DFT results

Calculations on ZnSc2GeN4 (I-42m, #121) (lattice fixed to that of ZnIn2GeN4) with B1WC yield a calculated Eg^dir of 3.889 eV. With HSE, we obtain for Cd3STe2 (Imm2, #44) (under biaxial strain of -3% in the (001) plane) a calculated Eg^dir of 1.066 eV. Calculations on ordered Hg0.6Zn0.4S (I-4m2, #119) (lattice fixed to that of Cd3Zn2S5) with r²SCAN yield a calculated Eg^dir of 0.659 eV. With r²SCAN+D3(BJ)+SOC, we obtain for PtN2 (Pa-3, #205) ((001) biaxial strain, ε∥ = +1.6%, ε⊥ = 0) a calculated Eg^dir of 1.620 eV.